First-principles data

GaN (P63mc) with Y on 2.78% of the Ga sites (1.2×10²¹ cm⁻³) (periodic array of neutral dopants, at the undoped r2SCAN lattice, no spin-orbit coupling) was studied in DFT (r2SCAN) (remark: not checked against measurements), where its CB group velocity divided by that of the pristine host, corrected for supercell folding and taken at the level one electron per impurity atom would reach equals 1, its fraction of spectral weight remaining in the unfolded conduction band at the one-electron-per-dopant filling level equals 96 %, its Y contribution to the conduction band at the energy reached by filling it with one electron per dopant equals 1.1 % and its fraction of the conduction band on the replaced host atom prior to doping, at the filling level for one electron per dopant equals 1.0 %.

Within TASK on r2SCAN geometries, AlAs (F-43m) at a substitutional Si doping level of 6.8×10²⁰ cm⁻³ (As-site dopant fraction x = 3.12%) (neutral dopants in a periodic supercell, undoped r2SCAN lattice parameters, without SOC) (remark: not checked against measurements; the mass is rough, as the band is strongly mixed) is found to have a zone-folding-corrected Fermi velocity ratio vF(doped)/vF(undoped band) of 0.99.

Within HSE06 on r2SCAN geometries, V-doped ZnO (P63mc, 6.25% of Zn sites substituted, 2.6×10²¹ cm⁻³) (neutral dopants in a periodic supercell, undoped r2SCAN lattice parameters, without SOC) (remark: not checked against measurements) is found to have a zone-folding-corrected Fermi velocity ratio vF(doped)/vF(undoped band) of 0.98, a Bloch character of the unfolded band at the Fermi energy of 91 %, a V band character at EF of 7.1 % and a projected weight of the undoped band on the atom to be replaced, at the Fermi surface of 2.7 %.

anatase TiO2 (I41/amd) with Ta at 6.25% of the Ti positions and a dopant density of 1.8 × 10²¹ /cm³ (neutral dopants in a periodic supercell, undoped r2SCAN lattice parameters, without SOC) was studied in HSE06 on r2SCAN geometries (remark: not checked against measurements), where its zone-folding-corrected Fermi velocity ratio vF(doped)/vF(undoped band) equals 1.08, its Bloch character of the unfolded band at the Fermi energy equals 99 %, its Ta band character at EF equals 3.1 % and its projected weight of the undoped band on the atom to be replaced, at the Fermi surface equals 6.0 %.

rutile GeO2 (P42/mnm) containing 7.5×10²⁰ cm⁻³ substitutional Hf on Ge sites (2.08% site fraction) (neutral dopants in a periodic supercell, undoped r2SCAN lattice parameters, without SOC) was studied in DFT (r2SCAN) (remark: not checked against measurements), where its CB group velocity divided by that of the pristine host, corrected for supercell folding and taken at the level one electron per impurity atom would reach equals 0.99, its fraction of spectral weight remaining in the unfolded conduction band at the one-electron-per-dopant filling level equals 97 %, its Hf contribution to the conduction band at the energy reached by filling it with one electron per dopant equals 0.2 % and its fraction of the conduction band on the replaced host atom prior to doping, at the filling level for one electron per dopant equals 1.2 %.

GaSb (F-43m) with Be on 3.12% of the Ga sites (5.5×10²⁰ cm⁻³) (periodic array of neutral dopants, at the undoped r2SCAN+rVV10 lattice, no spin-orbit coupling) was studied in TASK on r2SCAN geometries (remark: not checked against measurements), where its zone-folding-corrected Fermi velocity ratio vF(doped)/vF(undoped band) equals 0.99, its Bloch character of the unfolded band at the Fermi energy equals 99 %, its Be band character at EF equals 0.5 % and its projected weight of the undoped band on the atom to be replaced, at the Fermi surface equals 0.7 %.

Within DFT (r2SCAN), wurtzite CdS (P63mc) with I on 6.25% of the S sites (1.2×10²¹ cm⁻³) (periodic array of neutral dopants, at the undoped r2SCAN+rVV10 lattice, no spin-orbit coupling) (remark: not checked against measurements) is found to have a zone-folding-corrected Fermi velocity ratio vF(doped)/vF(undoped band) of 0.98, a Bloch character of the unfolded band at the Fermi energy of 89 %, an I band character at EF of 1.8 % and a projected weight of the undoped band on the atom to be replaced, at the Fermi surface of 3.4 %.